Computed values

trigonal Al4ZrC4 (P-3m1), at 4 GPa | DFT-r2SCAN | volumetric change: -2.058 %
B6N5P (P-62m), at 6 GPa | rev-vdW-DF2 | volumetric change: -10.97 %